First-principles data

PBEsol run on tetragonal Sn3Ge (P-4m2, #115) (remark: doubtful: it includes the strain energy of another functional's geometry) finished: ΔE_mix vs. Fd-3m Ge and Fd-3m Sn = 34.58 meV atom⁻¹